Ir2PaB2C [I4/mmm, tetragonal] by r2SCAN → mass density 14.38 g/cm^3, decomposition energy ΔE_d (compound minus competing phases) -34 meV/atom, atomisation energy per atom 7.42 eV/atom, density of states at the Fermi level 0.49 per eV per atom
Ta3Li11O12F2 [C2/m, monoclinic] by r2SCAN+rVV10 → mass density 5.65 g/cm^3, decomposition energy ΔE_d (compound minus competing phases) 3 meV/atom, atomisation energy per atom 5.62 eV/atom
Be3ZnTeO7 [R3m, rhombohedral] by r2SCAN → mass density 4.54 g/cm^3, decomposition energy ΔE_d (compound minus competing phases) 116 meV/atom, atomisation energy per atom 4.95 eV/atom
InLiCO4 [Pnma, orthorhombic] by PBEsol → mass density 4.85 g/cm^3
Nb2CuKO6 [C2/m, monoclinic], spin polarization neglected by r2SCAN → mass density 4.25 g/cm^3, atomisation energy per atom 5.90 eV/atom
CdNaPO4 [Fdd2, orthorhombic] by r2SCAN+rVV10 → mass density 4.50 g/cm^3, atomisation energy per atom 4.73 eV/atom
GaAcGe [I4_1md, tetragonal] by PBEsol → mass density 8.26 g/cm^3, density of states at the Fermi level 0.31 per eV per atom
CuI [P4_2/mnm, tetragonal] by r2SCAN+rVV10 → mass density 5.83 g/cm^3, decomposition energy ΔE_d (compound minus competing phases) 51 meV/atom, atomisation energy per atom 2.94 eV/atom [expt.: CuI (F-43m): density 5.63 g/cm³ (298 K), cohesive energy 2.65 eV per atom]
AuBe5-type Ni5Zr by PBE → mass density 8.48 g/cm^3, decomposition energy ΔE_d (compound minus competing phases) -1 meV/atom, atomisation energy per atom 5.33 eV/atom, density of states at the Fermi level 1.16 per eV per atom
monazite-type BiPO4 by r2SCAN → mass density 6.79 g/cm^3, decomposition energy ΔE_d (compound minus competing phases) -88 meV/atom, atomisation energy per atom 4.93 eV/atom [expt.: BiPO4 (P21/m): density 6.323 g/cm³]
TlMgP3O9 [P-6c2] by r2SCAN → mass density 4.03 g/cm^3, decomposition energy ΔE_d (compound minus competing phases) -5 meV/atom, atomisation energy per atom 5.21 eV/atom
AuCuO3 [Cc, monoclinic] by r2SCAN+rVV10 → mass density 9.08 g/cm^3, decomposition energy ΔE_d (compound minus competing phases) 59 meV/atom, atomisation energy per atom 3.67 eV/atom
Ga2Pd2Ac [I4/mmm, tetragonal] by r2SCAN → mass density 9.27 g/cm^3, decomposition energy ΔE_d (compound minus competing phases) 33 meV/atom, atomisation energy per atom 4.30 eV/atom, density of states at the Fermi level 0.75 per eV per atom
Ir3MgB2 [I-4m2, tetragonal] by r2SCAN → mass density 14.16 g/cm^3, decomposition energy ΔE_d (compound minus competing phases) 26 meV/atom, atomisation energy per atom 6.30 eV/atom, density of states at the Fermi level 0.33 per eV per atom
α-AlAgO2 by r2SCAN+rVV10 → mass density 6.35 g/cm^3, decomposition energy ΔE_d (compound minus competing phases) -60 meV/atom, atomisation energy per atom 5.38 eV/atom
FeSr2O4 [I4/mmm, tetragonal] by r2SCAN+U → mass density 5.30 g/cm^3, decomposition energy ΔE_d (compound minus competing phases) -21 meV/atom, density of states at the Fermi level 0.09 per eV per atom
Zr2ReTc [Fm-3m] by r2SCAN+rVV10 → mass density 11.02 g/cm^3, decomposition energy ΔE_d (compound minus competing phases) 59 meV/atom, atomisation energy per atom 6.96 eV/atom, density of states at the Fermi level 0.73 per eV per atom
SnThSe3 [Pnma, orthorhombic] by r2SCAN+rVV10 → mass density 6.94 g/cm^3, decomposition energy ΔE_d (compound minus competing phases) 33 meV/atom, atomisation energy per atom 4.97 eV/atom
AgPt5P [P4/mmm, tetragonal] by r2SCAN+rVV10 → mass density 17.24 g/cm^3, decomposition energy ΔE_d (compound minus competing phases) 24 meV/atom, atomisation energy per atom 5.55 eV/atom, density of states at the Fermi level 0.72 per eV per atom
ThRuGe2 [Cmcm] by r2SCAN → mass density 9.99 g/cm^3, decomposition energy ΔE_d (compound minus competing phases) 21 meV/atom, atomisation energy per atom 5.70 eV/atom, density of states at the Fermi level 0.35 per eV per atom
Sn3In4Rh8Mg3 [P4/mmm, tetragonal], spin polarization neglected by r2SCAN → mass density 9.24 g/cm^3, atomisation energy per atom 4.36 eV/atom, density of states at the Fermi level 0.268 per eV per atom
MgCsH3 [R-3m, rhombohedral] by r2SCAN → mass density 3.20 g/cm^3, decomposition energy ΔE_d (compound minus competing phases) -1 meV/atom, atomisation energy per atom 2.21 eV/atom
NiBa2O3 [Immm, orthorhombic] by r2SCAN+U → mass density 6.38 g/cm^3
Tb5Al4C6H2 [R3m, rhombohedral] by r2SCAN → mass density 6.83 g/cm^3, decomposition energy ΔE_d (compound minus competing phases) 69 meV/atom, density of states at the Fermi level 0.13 per eV per atom
CdClF [P4/nmm] by r2SCAN+rVV10 → mass density 5.62 g/cm^3, atomisation energy per atom 3.10 eV/atom
La2TeF4 [R-3m, rhombohedral] by r2SCAN → mass density 6.31 g/cm^3, decomposition energy ΔE_d (compound minus competing phases) -12 meV/atom, atomisation energy per atom 5.85 eV/atom
ZrPbSi2O8 [Pmma, orthorhombic] by r2SCAN → mass density 5.93 g/cm^3, decomposition energy ΔE_d (compound minus competing phases) 62 meV/atom, atomisation energy per atom 6.03 eV/atom
Ag3PS4 [Pmn2_1, orthorhombic] by r2SCAN → mass density 4.67 g/cm^3, decomposition energy ΔE_d (compound minus competing phases) -21 meV/atom, atomisation energy per atom 3.24 eV/atom
Au3Sc4BaGe [P4/nmm, tetragonal] by r2SCAN → mass density 7.77 g/cm^3, atomisation energy per atom 4.39 eV/atom, density of states at the Fermi level 0.558 per eV per atom
SnNa2TeO6 [P6_322, hexagonal] by r2SCAN+rVV10 → mass density 4.89 g/cm^3, decomposition energy ΔE_d (compound minus competing phases) 45 meV/atom, atomisation energy per atom 4.22 eV/atom
Os2ZrEr [P4/mmm, tetragonal] by r2SCAN → mass density 14.58 g/cm^3, density of states at the Fermi level 0.388 per eV per atom
BeSi2O5 [Ccc2, orthorhombic] by r2SCAN → mass density 2.61 g/cm^3, decomposition energy ΔE_d (compound minus competing phases) 29 meV/atom, atomisation energy per atom 6.41 eV/atom